First-principles data

Compound; Symmetry; System; Functional; Remark; Result
BaAgO2; Cmmm; -; MACE-MPA-0 (machine-learned potential); -; lowest zone-center optical phonon frequency (negative if imaginary) 31.74 cm⁻¹
ordered Cd0.5Zn0.5Se0.5Te0.5; R3m, No. 160; -; PBEsol; -; "lowest zone-center optical phonon frequency (negative if imaginary) 34.62 cm⁻¹; isotropic average of the lattice thermal conductivity tensor at 300 K 3.639 W m⁻¹ K⁻¹; in-plane (⊥ c) lattice thermal conductivity at 300 K 3.555 W m⁻¹ K⁻¹; c-axis phonon thermal conductivity κph at T = 300 K 3.807 W m⁻¹ K⁻¹; κl,avg (300 K, no isotope scattering) 3.697 W m⁻¹ K⁻¹"
B3GaAs4; P3m1; -; r2SCAN; -; lowest zone-center optical phonon frequency (negative if imaginary) 69.22 cm⁻¹
Ni5GeAs; P4/mmm, No. 123; -; SevenNet-l3i5 (machine-learned potential); -; lowest zone-center optical phonon frequency (negative if imaginary) 115.6 cm⁻¹
Hg2SeTe; Pmm2; -; PBEsol; -; "lowest zone-center optical phonon frequency (negative if imaginary) 14.84 cm⁻¹; isotropic average of the lattice thermal conductivity tensor at 300 K 0.654 W m⁻¹ K⁻¹; κl,avg (300 K, no isotope scattering) 0.655 W m⁻¹ K⁻¹"
Ag9Au; P4/mmm, No. 123; -; r2SCAN; -; lowest zone-center optical phonon frequency (negative if imaginary) 29.00 cm⁻¹
MgNiCuZn; F-43m; at 5 GPa; HSE06; -; lowest zone-center optical phonon frequency (negative if imaginary) 144.8 cm⁻¹
Cu2Al3; P-3m1, No. 164; [11-20], [0001] shear strain component = +1.2%; PBEsol; -; lowest zone-center optical phonon frequency (negative if imaginary) 126.0 cm⁻¹
PtPdTe3S; P3m1, No. 156; -; rVV10; -; lowest zone-center optical phonon frequency (negative if imaginary) 36.84 cm⁻¹
BaTiAs2; P6_3/mmc, No. 194; +3.6% (0001) biaxial strain; HISS; -; lowest zone-center optical phonon frequency (negative if imaginary) 65.51 cm⁻¹
Ti3Sn; Pm-3m, No. 221; uniaxial strain ε = +1% along [111]; PBEsol; -; lowest zone-center optical phonon frequency (negative if imaginary) 161.9 cm⁻¹
Ti8CuRuRh2; I4/mmm, No. 139; -; PBEsol; -; lowest zone-center optical phonon frequency (negative if imaginary) 116.4 cm⁻¹
Ag2ZnSiSSe3; Cm, No. 8; -; r2SCAN; -; lowest zone-center optical phonon frequency (negative if imaginary) 40.92 cm⁻¹
Ca2CoZnO2Se2; P3m1; -; SevenNet-0 (machine-learned potential); not the ground state; lowest zone-center optical phonon frequency (negative if imaginary) 51.34 cm⁻¹
GeClI; Pnma; on the lattice of SnClI; rVV10; -; lowest zone-center optical phonon frequency (negative if imaginary) 20.97 cm⁻¹
Sc4ZrO4; I4/m, No. 87; -; SevenNet-0 (machine-learned potential); -; lowest zone-center optical phonon frequency (negative if imaginary) 143.6 cm⁻¹